First-principles data

compound	case	theory	remark	core-level Sb 3d5/2 binding energy (from the vacuum level of the adsorbate-free surface, calibrated to one measured line) [eV]
α-cristobalite SiO2(101) with 4.9 single silanols per nm²	Sb atom (in C2H6NSb; bonded to N, and to O of the surface) of the adsorbed product of the step O-Sb(NMe2)2* + H → O-Sb(NMe2)* + HNMe2 (earlier: Sb(NMe2)3 binds at O-H and loses NMe2 as HNMe2), coverage 0.61 per nm²	PBEsol ΔSCF on r2SCAN+rVV10 geometries	its lab check passed, but had no case like this; its calibration, in a metal, may not carry over; the product may have lower forms; less sure, as electrons probably drifted into a level that the hole pulls down; about the mean of a spin-split line	535.03